DFT results

| compound | space group | functional | remark | formation energy [eV per atom] |
|---|---|---|---|---|
| Cu2RuTa | I4/mmm | LDA | doubtful: it includes the strain energy of another functional's geometry | -0.09 |